{"compound": "Ga(C2H5)3 adsorbed on a bare Ta(110) slab", "system": "non-dissociative adsorption, θ = 0.81 nm⁻²", "method": "rev-vdW-DF2", "remark": "at best metastable, as a reacted form is lower in r2SCAN+rVV10", "shortest bond from adsorbate Ga to surface Ta [Å]": 2.76}